Simulation summary

(2×1) Si(100) with one bromine atom chemisorbed on each atom of the surface dimers, etch step (*Si)2SiBr2 + F2(g) → (*Si)SiBr2F + *SiF (F2 breaking the Si-Si back bond; once the site has reacted with 1 Br2), simulation cell of 1.18 nm² by rev-vdW-DF2//r²SCAN+rVV10 (remark: not checked against measurements; includes the strain of a crowded layer; one ligand starts as a bridge to another atom; other bonds change too) → relative energy of the product (separated reactants = 0) -7.68 eV
protonolysis reaction IrCl₃ + HN(CH₃)₂ → Ir(N(CH₃)₂)Cl₂ + HCl in the gas phase by r²SCAN-D4//ωB97X-D3(BJ) (remark: the same calculation in ωB97M-V missed its lab check on activation energies; strong spin-orbit coupling is left out) → H(TS) − H(separated reactants) at 298 K on the triplet (S = 1) surface -38.4 kJ mol⁻¹
baddeleyite-type hafnium dioxide, Ca–F complex (CaHf–FO), charge 0, spin 1/2, on the O site with 3 Hf at a mean 2.08 Å, about C1 symmetry, nucleus: Hf with 7 O at 2.02 to 2.34 Å, 2.04 Å from the atom with the most spin by HSE06 (remark: this charge is never the stable one; the isotropic part lacks core polarization) → ¹⁷⁷Hf HFC principal value Aii (lowest in magnitude) -24.8 MHz, hafnium-177 hyperfine interaction tensor eigenvalue with the middle absolute value -26.6 MHz, principal component of A(¹⁷⁷Hf) with the largest absolute value -28.9 MHz
a-In–Ga–Zn–O with cation ratio In:Ga:Zn = 10:1:1, O atom (bonded to 4 In; 3.58 Å from the defect) at an O vacancy with one H 3.3 Å away (charge -1; as H on metal; the missing O was bonded to 2 Ga and 1 Zn; the metals nearest to the vacant site are Ga at 1.6 Å, In at 2.0 Å, Ga at 2.2 Å, Zn at 3.3 Å and In at 3.7 Å) by r2SCAN (remark: such values missed their lab check; a learned potential made the glass; it may ionize in a larger cell; metals trap two of the electrons, and in HSE06 such forms are almost never as stable as charge +1; includes a lasting rearrangement of the glass) → oxygen-17 quadrupolar coupling C_Q -1.89 MHz, EFG asymmetry parameter η 0.64
the reaction Ru(cyclo[CH2CHCHCHCHCH])(CO)3* → Ru(CO)3* + cyclo[CH2CHCHCHCHCH]* on Al/Ru-terminated RuAl(110) by harmonic transition-state theory on RPBE//rev-vdW-DF2 (remark: a ligand is bound by another atom than usual; an earlier saddle may be higher) → base-10 logarithm of the forward reaction rate constant in s⁻¹ at 200 °C 13.0, base-10 logarithm of the forward reaction rate constant in s⁻¹ at 300 °C 13.1, base-10 logarithm of the forward reaction rate constant in s⁻¹ at 400 °C 13.1
gallium(III) nitride, Be–vacancy complex (BeGa–VGa), charge -1, spin 3/2, about C1 symmetry, nucleus: N with 3 Ga at 1.92 to 1.93 Å, 3.62 Å from the atom with the most spin, mean of 2 alike by HSE06 → nitrogen-14 hyperfine interaction tensor eigenvalue closest to zero -0.45 MHz, ¹⁴N HFC principal value Aii (second largest in magnitude) -0.48 MHz, A(¹⁴N) principal value (largest in magnitude) 36.9 MHz, core-polarization correction to the ¹⁴N Fermi-contact hyperfine coupling -12.7 MHz
(101) surface of α-cristobalite SiO₂ with 4.9 Q³ silanols per nm², reaction O-WCl5* + H2O → O-WCl4(OH)* + HCl (co-reactant's ligand exchange; following O-H* + WCl6 → O-WCl5* + HCl; the grafted W is bonded to one O of the surface), in-plane supercell area of 1.63 nm² by transition-state theory on rev-vdW-DF2//r²SCAN+rVV10 (remark: r2SCAN+rVV10 missed its lab check on barriers) → log10 surface reaction rate constant (s⁻¹, from the adsorbed state, 300 °C) 1.7, log10 surface reaction rate constant (s⁻¹, from the adsorbed state, 400 °C) 3.3
4H-SiC(000-1), with one F on each top C atom, etch step F(g) → F (on its neighbour Si), with the surface's C-Si parted (the first reaction of F• near the C-Si back bond of (*Si)3CF), 0.98 nm² cell by HSE06-D3(BJ)//r²SCAN+rVV10 (remark: this method missed its lab check on barriers; another bond may react more easily; on the hexagonally stacked one of this polytype's two terraces; semilocal DFT tends to lower or remove radicals' barriers) → E(TS) − E(adsorbed state) 0.19 eV, transition state energy with respect to the separated reactants 0.16 eV